At the r2SCAN meta-GGA level, ThNbN2 (space group R-3m) shows a D_calc of 10.93 g/cc, an energy above the convex hull of competing phases of 213 meV atom⁻¹, a cohesive energy of 6.87 eV/atom and a total DOS at the Fermi energy of 0.35 per eV per atom.
At the r2SCAN+rVV10 with independent particles and HSE06's gap, where absorption reaches 1 per μm level, Rb3Cu2Ti2Cl13 (space group Pmm2) (gap: HSE06, wavelength: 589, thickness: 500) shows an E(α = 1 μm⁻¹) of 1.36 eV.